crystal; method; remark; result
decomposition step of surface-bound cyclic CH(O)CHCHCHCHCH to cyclic CCHCHCH(O)CHCH plus adsorbed H on Mo(110); harmonic transition-state theory on RPBE//rev-vdW-DF2; -; "log10 k_fwd (s⁻¹) at 200 °C 3.0; log10 k_fwd (s⁻¹) at 300 °C 4.8; log10 k_fwd (s⁻¹) at 400 °C 6.1; common logarithm of the rate constant of the back reaction in s⁻¹ per site, at 300 °C and unit coverages 4.8"
CHCHCC* dissociation into CHCC* and CH* on Ru(10-15); harmonic transition-state theory on RPBE//rev-vdW-DF2; -; "log10 k_fwd (s⁻¹) at 200 °C 2.9; log10 k_fwd (s⁻¹) at 300 °C 4.8; log10 k_fwd (s⁻¹) at 400 °C 6.1; common logarithm of the rate constant of the back reaction in s⁻¹ per site, at 300 °C and unit coverages 2.3"
reaction Ir(MeCp)* + O* → Ir(cyclo[C(CH2)CHCHCHCH])* + OH* on Ir(211); harmonic transition-state theory on optB88-vdW//rev-vdW-DF2; the same calculation in rev-vdW-DF2 missed its lab check on barriers; "base-10 logarithm of the per-site forward rate constant in s⁻¹ at 200 °C and unit coverages 1.3; base-10 logarithm of the per-site forward rate constant in s⁻¹ at 300 °C and unit coverages 3.2; base-10 logarithm of the per-site forward rate constant in s⁻¹ at 400 °C and unit coverages 4.6; common logarithm of the rate constant of the back reaction in s⁻¹ per site, at 300 °C and unit coverages -0.4"